Simulation summary

DFT (PBEsol) gives cubic MnAl in Pm-3m (+2% biaxial strain in the (111) plane, other dimensions held) an average DOS within approximately ±0.2 eV of the Fermi level of 1.077 states/eV per atom, an average Fermi velocity of 2.488 10⁵ m/s, a spin polarization P close to the Fermi level of -80.70 %, a maximum site-projected spin moment of 1.870 Bohr magnetons, an E_strain of 11.69 meV/atom and a mean in-plane stress (negative in compression) of 7.271 GPa. In experiments on unstrained MnAl (τ, P4/mmm), the ordered moment is 1.94 μB (for Mn).
r²SCAN+rVV10 gives HfSnPtSe3S3 in P1 a harmonic mean of the directional hole effective masses of 0.546 m_e and a frequency of the highest optical mode at Γ in the computed cell of 319.8 cm-1.
MACE-MPA-0 (machine-learned potential) gives tetragonal CrAu8 in I4/mmm an average volume per atom of 17.9 Å3/atom.
DFT (PBEsol) gives tetragonal Sc4Au6CuPd in I4mm a formation energy of -0.79 eV atom⁻¹.
r2SCAN meta-GGA gives tetragonal BeZn2CdSe4 in P-42m a formation energy of -0.81 eV atom⁻¹.
PET-OMat-S (machine-learned potential) gives tetragonal Pb3ZnS4 in P4/mmm (remark: without LO-TO splitting) a highest Γ-point phonon frequency of 305 cm-1.
DFT (PBEsol) predicts that ZrV3C4 in Pm-3m has a formation energy of -0.45 eV atom⁻¹.
DFT (PBEsol) gives orthorhombic Cs3Li2Br5 in Imm2 a calculated minimum direct energy gap of 4.300 eV.
PET-OMat-S (machine-learned potential) gives chalcopyrite ZnSnN2 in I-42d an average volume per atom of 13.9 Å3/atom.
r2SCAN meta-GGA predicts that cubic TaZn7 in Fm-3m has a volumetric mass density of 8.966 g/cm3, an average nearest-neighbor distance of 2.755 Å, a lattice parameter a of 7.792 Å and an average Ta-site bond length (12 nearest neighbors) of 2.755 Å.
DFT (PBEsol) predicts that CsRb2TaSe4 in I-42m has a conduction-band effective mass of 0.83 m_e.
r2SCAN meta-GGA gives GaAlNAs in P2221 (-2% biaxial strain in the (010) plane) an average volume per atom of 15.8 Å3/atom.